amorphous SiO2 with 4.1 OH/nm², reaction [C6H4N3]* + Hf(NMe2)4 → NMe2* + [C6H4N3]Hf(NMe2)3 (Hf(NMe2)4 = tetrakis(dimethylamido)hafnium) at a full inhibitor layer of benzotriazole (bound by benzotriazole + OH* → C6H4N3* + H2O; 2.1 per nm²), less one molecule per cell,, 1.45 nm² supercell by ωB97M-V//r2SCAN+rVV10 (remark: not checked against measurements; an unconfirmed saddle; one patch of a glass that a learned potential made; the reference layer relaxed to a lower form; the slab has a lower form) → transition-state level, with the zero of energy at the separated reactants -0.98 eV, activation barrier from the adsorbed state 0.11 eV